Simulation summary

PdV2S2Se4 (space group No. 12), Pd_S^{×}, 27-atom cell, chemical potentials of the pure elements; r2SCAN+rVV10; formation enthalpy 1.75 eV
Hf2Mn3Fe (space group No. 166), Mn_Fe^{×}, 24-atom cell, chemical potentials of the pure elements; PBEsol; formation enthalpy 0.13 eV
Hf3Co4Si4 (space group Immm), neutral Co vacancy, 33-atom cell, from the pure elements; r²SCAN; formation enthalpy 1.73 eV
TaW2CN2 (space group No. 156), V_W^{×} (next to 6 N), 24-atom cell, chemical potentials of the pure elements; LAK (remark: doubtful: it includes the strain energy of another functional's geometry); formation enthalpy -0.52 eV
CdZn6Se3Te4 (space group No. 160), V_Te^{×} (site 4 of 4), 42-atom cell, chemical potentials of the pure elements; PBEsol (remark: doubtful: it relaxed to a cell whose proportions differ from the given one's by over 8%); formation enthalpy 3.03 eV
ordered AlAs0.5Sb0.5 (space group No. 8), V_Al^{×} (next to 1 Al, 2 As and 4 Sb), 32-atom cell, chemical potentials of the pure elements; r²SCAN (remark: doubtful: it includes the strain energy of another functional's geometry); formation enthalpy 0.47 eV
ZrCuAl2 (space group No. 123), C_i^{×}, 32-atom cell, chemical potentials of the pure elements; r²SCAN; formation enthalpy 0.66 eV
Ga2AlSb3 (space group P63mc), neutral Sb vacancy (next to 3 Al and 1 Ga), 36-atom cell, from the pure elements; LDA (remark: doubtful: it includes the strain energy of another functional's geometry); formation enthalpy 3.52 eV
Ge3SiC (space group No. 12), C_Si^{×}, 30-atom cell, chemical potentials of the pure elements; r²SCAN; formation enthalpy 0.81 eV
BaAg10Zn2 (space group No. 2), V_Zn^{×}, 26-atom cell, chemical potentials of the pure elements; PET-OMat-S (machine-learned potential); formation enthalpy 0.95 eV
Hf4Al3 (space group Cmmm), neutral C interstitial, 28-atom cell, Al-rich; r²SCAN (remark: doubtful); formation enthalpy 1.22 eV
Zr2NbPt9 (space group No. 123), Nb_Zr^{×}, 24-atom cell, chemical potentials of the pure elements; r²SCAN; formation enthalpy 2.25 eV
Y4Ge7 (space group No. 4), V_Ge^{×} (site 1 of 4), in the yttrium-rich limit, using a cell of 44 atoms; optB88-vdW (remark: doubtful: it includes the strain energy of another functional's geometry); formation enthalpy -1.30 eV
CuAsO4 (space group I-4), neutral H interstitial, 24-atom cell, from the pure elements; MACE-MPA-0 (machine-learned potential); formation enthalpy -2.03 eV
RuPt2 (space group I4/mmm), neutral Ru vacancy, 27-atom cell, Ru-rich; HSE06 (remark: doubtful: it includes the strain energy of another functional's geometry); formation enthalpy 0.77 eV
CdHg2S3 (space group No. 119), Hg_S^{×} (next to 4 Hg), 30-atom cell, chemical potentials of the pure elements; r²SCAN; formation enthalpy 2.53 eV
PtPd6Au2 (space group No. 12), V_Pd^{×} (next to 1 Au, 8 Pd and 3 Pt), 36-atom cell, chemical potentials of the pure elements; HSE06 (remark: doubtful: it includes the strain energy of another functional's geometry); formation enthalpy 1.19 eV
Ti2WIn (space group No. 123), V_Ti^{×}, 32-atom cell, chemical potentials of the pure elements; PET-OMat-S (machine-learned potential); formation enthalpy 3.06 eV
Ba5Ca (space group P4/mmm), neutral Ca interstitial, 24-atom cell, Ca-rich; r2SCAN+SOC (remark: doubtful: it includes the strain energy of another functional's geometry); formation enthalpy 1.41 eV
Ba2SnBi2 (space group No. 127), V_Sn^{×}, 30-atom cell, chemical potentials of the pure elements; BEEF-vdW (remark: doubtful: it includes the strain energy of another functional's geometry); formation enthalpy 0.31 eV
MgMoF6 (space group No. 148), Mg_Mo^{×}, 32-atom cell, chemical potentials of the pure elements; BLYP; formation enthalpy -1.19 eV
Pd2S3 (space group Pmmn), neutral H interstitial, 30-atom cell, Pd-rich; rVV10; formation enthalpy 0.81 eV
strontium metasilicate (space group No. 221), Sr_Si^{×}, 40-atom cell, chemical potentials of the pure elements; SOGGA (remark: doubtful: it includes the strain energy of another functional's geometry); formation enthalpy 8.38 eV
Pb2SnSe2Te (space group P3m1), neutral Se vacancy (next to 3 Pb and 3 Sn), 24-atom cell, from the pure elements; WC (remark: doubtful: it includes the strain energy of another functional's geometry); formation enthalpy 2.66 eV
In3Al3As4Sb2 (space group No. 8), V_As^{×} (site 2 of 4), 36-atom cell, chemical potentials of the pure elements; HSE06 (remark: doubtful: it includes the strain energy of another functional's geometry); formation enthalpy 3.28 eV
SnGe2STe2 (space group No. 6), Sn_S^{×} (next to 4 Ge and 2 Sn), 24-atom cell, chemical potentials of the pure elements; PET-MAD-S 1.6 (machine-learned potential); formation enthalpy 1.77 eV
Ba2CuGe3 (space group No. 69), V_Ge^{×} (site 1 of 2), 24-atom cell, chemical potentials of the pure elements; PBEsol; formation enthalpy 1.97 eV
Bi2Sb4S2Te7 (space group No. 156), V_S^{×} (3-fold site), 45-atom cell, chemical potentials of the pure elements; PET-OMat-S+D3(BJ) (machine-learned potential); formation enthalpy 1.35 eV
Ca2ScPd4Ge3 (space group P-4m2), neutral N interstitial, 30-atom cell, from the pure elements; PBEsol (remark: doubtful: a reported test of magnetic order or of stability may not show what is said of it); formation enthalpy -0.14 eV
ordered Zr0.75Ti0.25Te2 (space group No. 12), F_i^{×}, 24-atom cell, chemical potentials of the pure elements; vdW-DF3-opt2 (remark: doubtful: it includes the strain energy of another functional's geometry); formation enthalpy -2.10 eV
ordered GaP0.75As0.25 (space group No. 160), P_As^{×} (site 1 of 2), 48-atom cell, chemical potentials of the pure elements; HSE06 (remark: doubtful: it includes the strain energy of another functional's geometry); formation enthalpy -0.19 eV
V3Rh5 (space group No. 38), v_Rh^{×} (site 2 of 3), in the rhodium-rich limit, using a cell of 32 atoms; MACE-MPA-0 (machine-learned potential); formation enthalpy 2.32 eV